Compound  Case  Functional  Remark  Transition level ε(0/−1) measured down from the CBM [eV]  Transition level ε(0/−1) measured from the VBM [eV]
interstitial O in a-InGaZnO4 at a reduced density of 5.53 g/cm³  at a site where it rests at charge 0 as a peroxide ion, with O bonded to Zn at 2.00 Å, Ga at 2.05 Å, In at 2.38 Å, and O bonded to Zn at 1.97 Å, Zn at 2.11 Å  HSE06 (relaxed in HSE06)  a learned potential made the glass; not checked against measurements, and a related check on crystals missed; one site in one model; includes a lasting rearrangement of the glass  1.10  1.57